crystal & space group & system & theory & remark & quadrupole coupling eQVzz/h of ²⁷Al [MHz] & net spin on the atom (in its Voronoi cell) [electrons] \\
\hline
α-Al2O3 & R-3c & interstitial C, charge +3, spin 1/2, about C1 symmetry, nucleus: Al with 6 O at 1.75 to 2.17 Å, 2.43 Å from the atom with the most spin & PBEsol on HSE06 geometries & a lower, rearranged state exists & 4.09 & 0.008 \\